Calculated properties

Calculations on the aqueous cleavage of the Si-O bond of Si(OSiH3)(CH3)2-OSiH3 (a cluster model of a low-k organosilicate) by H3PO4 with H3O⁺ (3 further explicit waters, etchant at 1 mol/L, its parts already together, associative path) with ωB97M-V/SMD//B3LYP-D4 (remark: this method missed its lab check) yield a Gibbs energy barrier at 25 °C (largest rise from the reactants or any minimum reached first) of 80.9 kJ/mol and a log10 of the Eyring rate per bond in s⁻¹ (25 °C, 1 mol/L of preassociated etchant) of -1.4.
With r2SCAN-D4/SMD//B3LYP-D4, we obtain for the aqueous oxidation of the Al-N bond of Al(OH)2(H2O)-NH2 (a cluster model of AlN) by Br2 (3 further explicit waters, etchant at 1 mol/L, multistep oxidation) (remark: this method missed its lab check; the metal has fewer neighbors than in many solids, so may react far more easily than its film; the metal may hold too few waters; ωB97M-V's barriers on metals are below measured ones) a Gibbs energy barrier at 25 °C (largest rise from the reactants or any minimum reached first) of 93.7 kJ/mol and a log10 of the Eyring rate per bond in s⁻¹ (25 °C, 1 mol/L of etchant) of -3.6.
With ωB97M-V/SMD//B3LYP-D4, we obtain for the aqueous cleavage of the Si-Si bond of Si(SiH3)3-SiH3 (a cluster model of silicon) by HF2⁻ with NH4⁺ (3 further explicit waters, etchant at 1 mol/L, its parts already together, direct path with no adduct) (remark: this method missed its lab check) a Gibbs energy barrier at 25 °C (largest rise from the reactants or any minimum reached first) of 135.7 kJ/mol and a log10 of the Eyring rate per bond in s⁻¹ (25 °C, 1 mol/L of preassociated etchant) of -11.0.
Calculations on water-induced Si–F scission in Si(OH)<sub>3</sub>-F under aqueous conditions (2 additional explicit water molecules, pure water, associative mechanism) with r2SCAN-D4/SMD//B3LYP-D4 (remark: this method missed its lab check) yield a Gibbs energy barrier at 25 °C (largest rise from the reactants or any minimum reached first) of 66.4 kJ/mol and a log10 of the Eyring rate per bond in s⁻¹ (25 °C, in pure water) of 1.2.
Calculations on Si–H bond scission by F⁻(aq) in the silicon model cluster Si(SiH<sub>3</sub>)<sub>3</sub>–H (plus 4 explicit H2O, etchant conc. 1 M, proceeding directly with no adduct on a path other than the lowest found) with DLPNO-CCSD(T)/CBS//B3LYP-D4 plus ωB97M-V/SMD solvation (remark: this method missed its lab check) yield a Gibbs energy barrier at 25 °C (largest rise from the reactants or any minimum reached first) of 145.8 kJ/mol.
With r2SCAN-D4/SMD//B3LYP-D4, we obtain for aqueous-phase rupture of the Ge–N linkage in GeF<sub>3</sub>-NHGe(OH)<sub>3</sub>, a molecular model of surface-oxidised germanium nitride, by water alone (3 additional explicit water molecules, pure water, associative mechanism) (remark: this method missed its lab check) a Gibbs energy barrier at 25 °C (largest rise from the reactants or any minimum reached first) of 43.4 kJ/mol and a log10 of the Eyring rate per bond in s⁻¹ (25 °C, in pure water) of 5.2.
Calculations on the reaction of the F⁻ anion with TaO(OH)<sub>2</sub>–OTaO(OH)<sub>2</sub> (model compound for Ta<sub>2</sub>O<sub>5</sub>) that cleaves the Ta–O linkage in water (4 additional explicit water molecules, 1 M etchant, pathway in which the metal first binds the incoming group) with PBE0-D3(BJ)/SMD//B3LYP-D4 (remark: this method missed its lab check; the metal has fewer neighbors than in many solids, so may react far more easily than its film; the metal may hold too few waters; ωB97M-V's barriers on metals are below measured ones; forms with a further bridge, which can be much lower, were left out) yield a Gibbs energy barrier at 25 °C (largest rise from the reactants or any minimum reached first) of 53.5 kJ/mol and a log10 of the Eyring rate per bond in s⁻¹ (25 °C, 1 mol/L of etchant) of 3.4.
Calculations on Ge–O bond cleavage in Ge(OH)-OGeOH (a cluster model of GeO) by HCl in aqueous solution (with 3 extra waters treated explicitly, 1 mol L⁻¹ preassembled etchant, via an associative path other than the lowest path identified) with ωB97M-V/SMD//B3LYP-D4 (remark: this method missed its lab check; rough, as a constrained structure stands in for a saddle) yield a Gibbs energy barrier at 25 °C (largest rise from the reactants or any minimum reached first) of 23.7 kJ/mol.
Calculations on the aqueous oxidation of the Al-P bond of AlCl2(H2O)-PH2 (a cluster model of AlP) by H2O2 (3 further explicit waters, etchant at 1 mol/L, multistep oxidation) with DLPNO-CCSD(T)/CBS//B3LYP-D4 plus ωB97M-V/SMD solvation (remark: this method missed its lab check; the metal has fewer neighbors than in many solids, so may react far more easily than its film; the metal may hold too few waters; ωB97M-V's barriers on metals are below measured ones) yield a Gibbs energy barrier at 25 °C (largest rise from the reactants or any minimum reached first) of 65.5 kJ/mol and a log10 of the Eyring rate per bond in s⁻¹ (25 °C, 1 mol/L of etchant) of 1.3.
With ωB97M-V/C-PCM//B3LYP-D4, we obtain for the aqueous oxidation of the Si-P bond of SiH2(OH)-PH2 (a cluster model of phosphorus-doped silicon) by peracetic acid with HF (3 additional explicit waters, 1 M preassociated etchant, alternative (not the lowest) path, multistep oxidation) (remark: this method missed its lab check; the vibrations don't confirm a saddle) a Gibbs energy barrier at 25 °C (largest rise from the reactants or any minimum reached first) of 87.7 kJ/mol.
Calculations on the aqueous-phase hydrolysis of the Si-O linkage by water in the Si(OSiH<sub>3</sub>)F<sub>2</sub>-OSiH<sub>3</sub> cluster representing SiO<sub>2</sub> (no additional explicit waters, 1 M etchant, associative alternative to the lowest path found) with ωB97M-V/SMD//B3LYP-D4 (remark: this method missed its lab check) yield a Gibbs energy barrier at 25 °C (largest rise from the reactants or any minimum reached first) of 126.7 kJ/mol.
With r2SCAN-D4/SMD//B3LYP-D4, we obtain for the aqueous cleavage of the Si-Si bond of Si(OSiH3)2(SiH3)-SiH3 (a cluster model of silicon under its native oxide) by F⁻ (3 further explicit waters, etchant at 1 mol/L, associative path) (remark: this method missed its lab check; B3LYP-D4 and ωB97M-V disagree, so the saddle may be misplaced) a Gibbs energy barrier at 25 °C (largest rise from the reactants or any minimum reached first) of 57.8 kJ/mol and a log10 of the Eyring rate per bond in s⁻¹ (25 °C, 1 mol/L of etchant) of 2.7.
Calculations on Zr–O bond cleavage in Zr(OH)<sub>3</sub>-OZr(OH)<sub>3</sub> (a cluster model of ZrO<sub>2</sub>) by HF in aqueous solution (2 additional explicit water molecules, 1 M etchant, alternative to the lowest pathway found, incoming group binds to the metal first) with ωB97M-V/C-PCM//B3LYP-D4 (remark: this method missed its lab check; the metal has fewer neighbors than in many solids, so may react far more easily than its film; the metal may hold too few waters; ωB97M-V's barriers on metals are below measured ones; forms with a further bridge, which can be much lower, were left out) yield a Gibbs energy barrier at 25 °C (largest rise from the reactants or any minimum reached first) of 73.6 kJ/mol.
Calculations on hydrolysis of the Si–N bond in the silicon nitride cluster model Si(NH<sub>2</sub>)<sub>2</sub>(OH)-NHSiH<sub>3</sub> by water in aqueous solution (2 additional explicit water molecules, pure water, associative mechanism) with DLPNO-CCSD(T)/CBS//B3LYP-D4 plus ωB97M-V/SMD solvation (remark: this method missed its lab check; ωB97M-V's Si-N barriers are far below those from measured etch rates) yield a Gibbs energy barrier at 25 °C (largest rise from the reactants or any minimum reached first) of 74.3 kJ/mol and a log10 of the Eyring rate per bond in s⁻¹ (25 °C, in pure water) of -0.2.
Calculations on the aqueous oxidation of the Si-H bond of Si-H on the dimer of a nine-atom cage cut from Si(100) and capped with H (a cluster model of silicon) by H2O2 with HCl (3 further explicit waters, etchant at 1 mol/L, its parts already together, one-step oxidation) with ωB97M-V/SMD//B3LYP-D4 (remark: this method missed its lab check; probably too high, as this functional overestimates saddles with a long O-O bond) yield a Gibbs energy barrier at 25 °C (largest rise from the reactants or any minimum reached first) of 134.6 kJ/mol and a log10 of the Eyring rate per bond in s⁻¹ (25 °C, 1 mol/L of preassociated etchant) of -10.8.
With PBE0-D3(BJ)/SMD//B3LYP-D4, we obtain for OH⁻-mediated Zr–O bond scission in the ZrO<sub>2</sub> model cluster ZrF<sub>3</sub>-OZr(OH)<sub>3</sub> in water (3 extra explicit H2O, [etchant] = 1 M, hydrolysis pathway) (remark: this method missed its lab check; the metal has fewer neighbors than in many solids, so may react far more easily than its film; the metal may hold too few waters; ωB97M-V's barriers on metals are below measured ones; forms with a further bridge, which can be much lower, were left out) a Gibbs energy barrier at 25 °C (largest rise from the reactants or any minimum reached first) of 56.5 kJ/mol and a log10 of the Eyring rate per bond in s⁻¹ (25 °C, 1 mol/L of etchant) of 2.9.